DFT results

DFT-r2SCAN gives an O atom (bonded to 3 In and 1 Zn at 2.03 to 2.21 Å) in a-InGaZnO4 (low density, 5.53 g/cc) (quenched, defect-free, sample ID 2) (remark: such values missed their lab check; a learned potential made the glass) a quadrupole coupling C_Q of ¹⁷O of 2.55 MHz and a field-gradient asymmetry η of 0.34.